First-principles data

Crystal & Symmetry & Theory & DD-r²SCANH E$_{g}$(min. direct) − E$_{g}$(fundamental) [eV] \\
\hline
Ca3SbBO3 & P63/mmc & DD-r²SCANH with spin-orbit coupling & 0.42 \\